Compound, System, Method, Remark, Result
"Ru(0001), with a quarter layer of O in hcp hollows (2×2)", "Si atom (in a molecule with no bond to the surface; bonded to O and 3 C) of intact adsorbed SiMe3(OEt), coverage 0.99 per nm²", r2SCAN+rVV10, -, Si-O bond distance 1.66 Å; smallest bonded Si–C distance 1.86 Å; d_max(Si–C) 1.87 Å; height above the topmost non-hydrogen atom of the adsorbate-free surface 2.7 Å
"Si(100)-(2×1), with one F on each dimer atom", "Si atom (in C6H15O3Si; bonded to 3 O, and to F of the surface) of reacted Si(OEt)4 (split into C6H15FO3Si (with F from the slab, with no bond to the surface) and C2H5O (on Si)), coverage 0.85 per nm²", r2SCAN+rVV10, other products may be lower, Si-O bond distance 1.61 Å; Si–F bond length to the surface 1.61 Å; height above the topmost non-hydrogen atom of the adsorbate-free surface 1.8 Å